Computed values

Task: estimate the r2SCAN+rVV10 result for Zr₂CrMn₂Fe intermetallic (C2/m) (remark: doubtful).
Answer: computed band gap 0.00 eV

Q: What does HISS give for ZnAl4As4S (R3m) (+0.8% biaxial strain in the (0001) plane)?
A: The computed band gap is 2.47 eV.

Q: What does DD-r2SCANH give for CuPbAsO₄ (P1̄) (biaxially strained by -0.75% in the (001) plane)?
A: The computed band gap is 4.11 eV.

Q: What does GW (G0W0 from r2SCAN) give for TiAuIn intermetallic (F4̄3m)?
A: The computed band gap is 0.55 eV.

Q: What does HSE06 hybrid DFT give for 3C-SiC (F-43m)?
A: The computed band gap is 2.25 eV.
Experiment gives it a band gap of 2.36 eV (3C, 298 K).

Task: estimate the r2SCAN meta-GGA result for strontium cadmium oxide (SrCdO₂) (P4/mmm) (fixed SrCaO₂ cell).
Answer: computed band gap 0.50 eV

Q: What does HSE06 hybrid DFT give for indium gallium aluminum antimonide (InGa₅AlSb₇) (R3m)?
A: The computed band gap is 0.63 eV.

Task: estimate the HSE06 hybrid DFT result for indium tin bismuth antimonide (In₄Sn₄Bi₃Sb) (P4̄3m).
Answer: computed band gap 0.00 eV

Q: What does HSE06 hybrid DFT give for zircon LuVO₄?
A: The computed band gap is 4.48 eV.
Experiment gives it a band gap of 3.8 eV (single crystal).

Q: What does HISS give for magnesium lanthanum titanium oxide (MgLa₂TiO₆) (C2/m)?
A: The computed band gap is 5.77 eV.

Task: estimate the LAK result for ordered Sc₀.₂₅Al₀.₇₅N (Amm2) (pressure: 8 GPa).
Answer: computed band gap 3.62 eV

Q: What does HSEsol give for ordered Ta₀.₇₅Nb₀.₂₅W (Pmm2)?
A: The computed band gap is 0.00 eV.

Q: What does SG4 give for platinum tin sulfide (Pt₃Sn₂S₂) (R3̄m)?
A: The computed band gap is 0.00 eV.

Task: estimate the OFR2 result for B2 RhIn.
Answer: computed band gap 0.00 eV

Task: estimate the DFT (PBEsol) result for ordered YIn₀.₅Al₀.₅ (Amm2).
Answer: computed band gap 0.00 eV

Task: estimate the HSEsol result for ordered Mo₀.₅W₂.₅Pt (C2/m).
Answer: computed band gap 0.00 eV